Al6N5As (R3, rhombohedral), +1% biaxial strain in the (0001) plane, other dimensions held
functional: HSE06
m_e*: 0.25 m_e

HfTeHI (R3m), +4.5% shear strain between [1-100] and [0001]
functional: rVV10
calculated min. direct gap: 1.843 eV

intermetallic K2Pd (P6/mmm, hexagonal)
functional: PBEsol
volume: 28 Å^3/atom

tantalum tungsten aluminum carbide (TaW2AlC2) (P6_3/mmc, hexagonal)
functional: PET-OMat-S (machine-learned potential)
volume: 13 Å^3/atom

LiOsBr6 (R-3m), at 1 GPa
functional: r2SCAN
mean density of states in a window of roughly ±0.2 eV centred on E_F: 1.027 states/eV per atom

aluminum bismuth sulfide (AlBiS) (Cmc2_1, orthorhombic)
functional: LDA
mean density of states in a window of roughly ±0.2 eV centred on E_F: 0.136 states/eV per atom

intermetallic Ti4PdCu (P4/mmm, tetragonal)
functional: AM05
mean density of states in a window of roughly ±0.2 eV centred on E_F: 0.572 states/eV per atom

Y3ZrRh4 (P4/mmm), -2% biaxial strain in the (001) plane
functional: PET-OMAD-S (machine-learned potential)
strain energy: 7.306 meV atom⁻¹
average of the two in-plane principal stresses (tension taken as positive): -3.208 GPa

C2H7N3Se2 (P-1)
functional: rVV10
remark: doubtful
directionally averaged hole effective mass (harmonic mean): 3.053 m_e

ordered Ag4Al1.5Ga1.5 (Pm, monoclinic), Pm order with 58% unlike pairs
functional: HSE12s
remark: doubtful: it includes the strain energy of another functional's geometry
E − E(Pm order, 67% unlike pairs): -1.237 meV atom⁻¹

CrGeF4 (C2/c, monoclinic), at 3 GPa
functional: HSE06
remark: doubtful: two programs disagree under PBEsol
largest single-site spin moment (m_max): 3.307 Bohr magnetons

RbZnAs (P63/mmc)
functional: r2SCAN
directionally averaged hole effective mass (harmonic mean): 0.126 m_e